Computed values

Compound & Space group & Method & Average polar-mode frequency ⟨ω⟩ [cm-1] \\
\hline
iron(III) tantalate & I4_1md & derived from displacements and Berry phases for the dielectric response (r2SCAN+U) & 163 \\
KRuO3 & P6_3/mmc & derived from displacements and Berry phases for the dielectric response (r2SCAN) & 318 \\
Gd2CuTiO6 & P2_1/c & derived from displacements and Berry phases for the dielectric response (r2SCAN+U) & 33 \\
Gd2Hf4O11 & Cm & derived from displacements and Berry phases for the dielectric response (r2SCAN) & 249 \\
MnV5O12 & C2 & derived from displacements and Berry phases for the dielectric response (r2SCAN+U) & 97 \\
cubic strontium manganite & - & derived from displacements and Berry phases for the dielectric response (r2SCAN+U) & 191 \\